Simulation summary

compound  symmetry  method  result
NiPt  #59  r²SCAN  elastic constant (C44) 81.4 GPa; elastic constant (C55) 50.8 GPa; elastic constant (C66) 108 GPa
SrCu2Si  P63/mmc  HSE06  calculated band gap 0.00 eV